Calculated properties

formula  space group  functional  HSE06 band gap reduction due to spin-orbit coupling [eV]
Bi4Ba3O12  #229  HSE06 with spin-orbit coupling  0.00
BiY4S2  #63  HSE06 with spin-orbit coupling  0.00
Nb3Bi2S6  #193  HSE06 with spin-orbit coupling  0.00
permingeatite (Cu3SbSe4)  -  HSE06 with spin-orbit coupling  0.00